DFT results

DFT-HSE06 run on tetragonal Cs2GeCl4Br2 (I4/mmm) finished: cell volume per atom = 33.7 Å^3/atom
DFT-HSE06 run on hexagonal Sc5Sb3S (P6_3/mcm) finished: elastic stiffness constant C33 = 144.0 GPa, elastic stiffness constant C44 = 49.39 GPa, Voigt-Reuss-Hill Poisson ratio ν_VRH = 0.235
B1WC run on K2ScTlI6 (R3) finished: theoretical max. energy gap near EF = 3.478 eV, theoretical ε(lowest unoccupied) − ε(highest occupied) = 3.478 eV
DFT-r2SCAN run on Ra2CaWO6 (Fm-3m), (110) surface, 12.0 Å film finished: specific surface energy = 1.09 J m-2
SOGGA run on copper molybdate-III (remark: not the ground state; doubtful) finished: maximum atom-resolved spin moment = 0.046 μB
vdW-DF-C09 run on CaBi2O4 (C2/m) finished: cell volume per atom = 17.2 Å^3/atom
DFT-PBEsol run on monoclinic KIrTeSe (C2/m) (remark: doubtful) finished: hole effective mass mh* harmonically averaged over directions = 0.901 m₀
DFT-HSE06 run on tetragonal NbIn (I4/mmm) finished: density of states N(E) averaged over approximately EF ± 0.4 eV = 0.512 states/eV per atom
DFT (LDA) run on tetragonal CsKPdH2 (I4mm), neutral hydrogen monovacancy (5-fold site), 25-atom supercell, referenced to the pure elements (remark: doubtful: it includes the strain energy of another functional's geometry) finished: E_f = 1.70 eV
DFT-PBEsol run on cubic In7Te (Fm-3m) finished: density of states N(E) averaged over approximately EF ± 0.4 eV = 0.442 states/eV per atom
DFT-r2SCAN run on monoclinic indium vanadate (C2/m), substitutional niobium on the indium site (site 1 of 2), 25% Nb doping finished: total spin magnetic moment of the cell = 2 μB, maximum atom-resolved spin moment = 0.593 μB
DFT-r2SCAN run on trigonal Hg3S2Se(11-20) surface (P3m1), 6.3 Å thick layer finished: specific surface energy = 0.25 J m-2